DFT results

With r²SCANh, we obtain for Ca3 Ge1 N3 (space group R$\bar{3}$) a mean atomic volume of 16.1 Å^3/atom. With r²SCAN+rVV10, we obtain for Ge1 Li2 O5 V1 (space group P4/nmm) a mean atomic volume of 10.5 Å^3/atom. Calculations on Pd9 Sb1 Ti2 (space group P4/mmm) with r²SCAN yield a mean atomic volume of 15.3 Å^3/atom. With r²SCAN+rVV10, we obtain for Ge3 La4 (space group I$\bar{4}$3d) a mean atomic volume of 29.2 Å^3/atom. Calculations on Cu2 Mg1 Te2 (space group P$\bar{3}$m1) (no spin) with r²SCAN+rVV10 yield a mean atomic volume of 21.5 Å^3/atom. With r²SCAN, we obtain for Nd1 Pd1 Sn1 (space group Pnma) a mean atomic volume of 23.5 Å^3/atom. Calculations on Al1 O6 Sc3 (space group Ia$\bar{3}$) with r²SCAN+rVV10 yield a mean atomic volume of 11.0 Å^3/atom. With r²SCAN, we obtain for CaBe2Ge2-type ThNi$_{2}$P$_{2}$ a mean atomic volume of 15.1 Å^3/atom. Calculations on Ni8 O16 Sn1 Zn7 (space group R$\bar{3}$m) with HSE yield a mean atomic volume of 9.8 Å^3/atom. Calculations on Bi4As2Se3 (space group P-3m1) with rev-vdW-DF2 yield a mean atomic volume of 28.2 Å^3/atom. With r²SCAN+rVV10, we obtain for Mn3 Se6 Si2 (space group P$\bar{3}$1c) a mean atomic volume of 22.0 Å^3/atom. Calculations on As4 La5 Te1 (space group Immm) with r²SCAN+rVV10 yield a mean atomic volume of 30.2 Å^3/atom.